Compound, Space group, System, Theory, Remark, Result
monoclinic In2AlN3, #6, -, r2SCAN meta-GGA, -, maximum zone-centre phonon frequency ω_max of the modelled cell 695.2 cm-1
monoclinic Ba2SrWO6, #12, -, r2SCAN meta-GGA, -, maximum zone-centre phonon frequency ω_max of the modelled cell 812.5 cm-1
rhombohedral BaZrO3, #167, -, SevenNet-0 (machine-learned potential), -, maximum zone-centre phonon frequency ω_max of the modelled cell 777.7 cm-1
tetragonal Cs2PbClI5, #107, -, PET-OMat-S (machine-learned potential), -, maximum zone-centre phonon frequency ω_max of the modelled cell 199.6 cm-1
TaNb3P2N2, Cm, -, DFT (PBEsol), -, maximum zone-centre phonon frequency ω_max of the modelled cell 504.1 cm-1; alloy formation enthalpy from the Cm parent compounds TaNb3P4 and TaNb3N4 253.7 meV atom⁻¹
trigonal HgCdSTe, #156, -, DFT-LDA, -, maximum zone-centre phonon frequency ω_max of the modelled cell 258.3 cm-1
tetragonal FrCs2ScF6, #87, -, DFT (PBEsol), -, maximum zone-centre phonon frequency ω_max of the modelled cell 482.6 cm-1
monoclinic Li2ZnBrCl3, #8, -, r2SCAN meta-GGA, -, maximum zone-centre phonon frequency ω_max of the modelled cell 367.4 cm-1; alloy formation enthalpy from the P-42m parent compounds Li2ZnBr4 and Li2ZnCl4 1.598 meV atom⁻¹
Cu2CdSiSe2Te2, C2, -, HSE06 hybrid DFT, -, maximum zone-centre phonon frequency ω_max of the modelled cell 400.7 cm-1
monoclinic Bi2AsSe2, #12, -, DFT-LDA, -, maximum zone-centre phonon frequency ω_max of the modelled cell 243.3 cm-1
tetragonal Ag2MnSnS4, #121, -, DFT (PBEsol), -, maximum zone-centre phonon frequency ω_max of the modelled cell 359.6 cm-1; maximum site-projected spin moment 4.031 μB
monoclinic ordered Na1.25Li0.75S, #6, -, r2SCAN meta-GGA, -, maximum zone-centre phonon frequency ω_max of the modelled cell 439.6 cm-1
SbGa3Se4S2, Cm, -, HSE06 hybrid DFT, -, maximum zone-centre phonon frequency ω_max of the modelled cell 346.5 cm-1
monoclinic ZnGa2Se3S, #8, -, r2SCAN meta-GGA, -, maximum zone-centre phonon frequency ω_max of the modelled cell 324.8 cm-1; alloy formation enthalpy from the I-42m parent compounds ZnGa2Se4 and ZnGa2S4 4.524 meV atom⁻¹
monoclinic K2ThIBr5, #8, -, HSE06+D3(BJ), -, maximum zone-centre phonon frequency ω_max of the modelled cell 180.8 cm-1; alloy formation enthalpy from the P-31m parent compounds K2ThI6 and K2ThBr6 0.736 meV atom⁻¹
orthorhombic Mg2NiO3, #71, [100] axis strained uniaxially by -1.5%, r2SCAN meta-GGA, -, maximum zone-centre phonon frequency ω_max of the modelled cell 574.9 cm-1; maximum site-projected spin moment 1.635 μB; E_strained − E_unstrained 2.096 meV atom⁻¹; uniaxial stress (tension positive) -4.911 GPa
orthorhombic TaCo3, #69, -, EAM (force field), -, maximum zone-centre phonon frequency ω_max of the modelled cell 294.4 cm-1
tetragonal BaSr3Cl4Br4, #107, -, r2SCAN meta-GGA, -, maximum zone-centre phonon frequency ω_max of the modelled cell 183.5 cm-1; alloy formation enthalpy from the P4/nmm parent compounds SrClBr and BaClBr 5.272 meV atom⁻¹
rhombohedral CaZrN2, #166, -, PET-MAD-S 1.6 (machine-learned potential), -, maximum zone-centre phonon frequency ω_max of the modelled cell 613.8 cm-1
Cd2Pd3Si, R-3m, -, PET-MAD-S 1.6 (machine-learned potential), -, maximum zone-centre phonon frequency ω_max of the modelled cell 402.1 cm-1
rhombohedral Sc2Co3Ir, #166, -, MACE-MPA-0 (machine-learned potential), -, maximum zone-centre phonon frequency ω_max of the modelled cell 281.9 cm-1
monoclinic ordered InAs0.75P0.25, #8, -, r2SCAN meta-GGA, -, maximum zone-centre phonon frequency ω_max of the modelled cell 301.7 cm-1
orthorhombic LiFeF4, #65, "[100] axis strained by +1.6%, remaining dimensions unchanged", DFT (PBEsol), -, maximum zone-centre phonon frequency ω_max of the modelled cell 516.3 cm-1; maximum site-projected spin moment 3.925 μB; E_strained − E_unstrained 1.349 meV atom⁻¹; uniaxial stress (tension positive) 2.401 GPa
orthorhombic ordered Rb0.5Na0.5H, #38, -, r2SCAN meta-GGA, -, maximum zone-centre phonon frequency ω_max of the modelled cell 905.5 cm-1
pirquitasite (Ag2ZnSnS4), #82, -, DFT (PBEsol), -, maximum zone-centre phonon frequency ω_max of the modelled cell 332.5 cm-1
monoclinic Mg2Sn2GeO8, #5, -, r2SCAN meta-GGA, -, maximum zone-centre phonon frequency ω_max of the modelled cell 702.1 cm-1; alloy formation enthalpy from the C2/m parent compounds Mg2Ge3O8 and Mg2Sn3O8 18.47 meV atom⁻¹
Ta4Nb4Ni3Pd, I4mm, -, DFT (PBEsol), "doubtful: the k-mesh, or the interpolation on it, may be too coarse", maximum zone-centre phonon frequency ω_max of the modelled cell 251.8 cm-1
cubic Cu2Se, #224, -, BLYP, -, maximum zone-centre phonon frequency ω_max of the modelled cell 302.2 cm-1
trigonal ZnBeAsH, #156, -, PET-OMat-S (machine-learned potential), -, maximum zone-centre phonon frequency ω_max of the modelled cell 1569 cm-1
tetragonal CdHgZn2Te4, #111, -, HSE06 hybrid DFT, -, maximum zone-centre phonon frequency ω_max of the modelled cell 167.2 cm-1
Ti3Ag, Pm-3n, -, EAM (force field), -, maximum zone-centre phonon frequency ω_max of the modelled cell 371.3 cm-1
tetragonal FeRuPt2, #123, -, MACE-MPA-0 (machine-learned potential), -, maximum zone-centre phonon frequency ω_max of the modelled cell 222.9 cm-1; alloy formation enthalpy from the P4/mmm parent compounds FePt and RuPt 32.73 meV atom⁻¹